Calculated properties

With DFT (r2SCAN), we obtain for Heusler ScAu2In(110) surface (4.7 Å thick film) a surface energy of 0.97 J/m2.